Compound  Space group  Case  measured  Theory  Remark  Result
Ba$_2$SrCu$_3$O$_6$  C2/m, No. 12  +1.6% biaxial strain in the (100) plane  -  DFT-PBEsol  doubtful: the average over energy may be far from the value at the Fermi level itself, and can even change the other way  density of states N(E) averaged over approximately E$_F$ ± 0.4 eV 0.315 states/eV per atom
W$_3$Al  Pm-3n, No. 223  -  -  PET-OMAD-S (machine-learned potential)  -  formation energy from the elements -0.03 eV atom⁻¹
ScInGaAl$_3$P$_6$  P3, No. 143  -  -  hybrid DFT (HSE06)  -  calculated E$_{gap}$ 2.51 eV
Fe$_4$Ir  I4/m, No. 87  +3% uniaxial strain along [110], other dimensions held  -  hybrid DFT (HSE06)  -  density of states N(E) averaged over approximately E$_F$ ± 0.2 eV 0.359 states/eV per atom; spin polarization near the Fermi level -36.44 %; maximum local spin moment 3.248 Bohr magnetons; total energy per atom referenced to zero strain 8.666 meV/atom; tension-positive uniaxial stress 6.968 GPa
Ti$_5$Ir  P4/mmm, No. 123  -  -  hybrid DFT (HSE06)  -  elastic modulus C$_{33}$ 156.9 GPa; elastic modulus C$_{44}$ 104.9 GPa; Poisson's ratio from the Hill-averaged bulk and shear moduli 0.271; speed of sound (longitudinal, polycrystalline) 5.885 km s⁻¹; aggregate shear-wave velocity V$_S$ 3.297 km s⁻¹; Θ$_D$ (elastic) 430.5 K
TiSi2C3  Pmm2  -  -  DFT-PBEsol  -  bulk modulus B$_0$ 199 GPa
TaTi$_2$Ni$_6$Al$_3$  Immm, No. 71  -  -  hybrid DFT (HSE06)  -  calculated E$_{gap}$ 0.00 eV
NbMoS$_3$Se  P3m1, No. 156  -  -  rVV10  -  wavenumber of the lowest-lying optical phonon at the Brillouin zone centre (negative if imaginary) 23.68 1/cm
HgInAlTe$_4$  I-4, No. 82  -  -  HISS+SOC  -  Θ$_D$ (elastic) 172.8 K
KNaLiP  R3m  -  -  DFT (LDA)  -  cell volume per atom 24.4 Å3/atom
Ti$_4$PtCu  P4/mmm, No. 123  on the lattice of Ti4PtAg  -  r2SCAN+SOC  -  calculated E$_{gap}$ 0.00 eV
silicon carbide (SiC)  Cmmm, No. 65  +2.25% shear strain between [010] and [100]  -  r2SCAN+D3(BJ)  -  total energy per atom referenced to zero strain 0.301 meV/atom; shear stress τ 0.325 GPa
HfSSe  Pmn2$_1$, No. 31  -  -  rVV10  -  wavenumber of the lowest-lying optical phonon at the Brillouin zone centre (negative if imaginary) 15.54 1/cm
CsK$_2$Cu$_3$As$_2$  R-3m, No. 166  at 8 GPa  -  PBEsol+D3  -  calculated lowest direct band-gap energy E$_{dir}$ 0.265 eV
In$_2$SnS$_5$  P1, No. 1  -  -  PET-MAD-S 1.6 (machine-learned potential)  -  G$_{VRH}$ 10.59 GPa; VRH-averaged elastic modulus E 26.53 GPa; Poisson's ratio from the Hill-averaged bulk and shear moduli 0.253; speed of sound (longitudinal, polycrystalline) 2.998 km s⁻¹; aggregate shear-wave velocity V$_S$ 1.725 km s⁻¹; Θ$_D$ (elastic) 184.2 K
PtGe2  Fm-3m  -  PtGe2 (Pnnm): band gap 0 eV (metallic, no gap)  HSE12s  -  calculated E$_{gap}$ 0.00 eV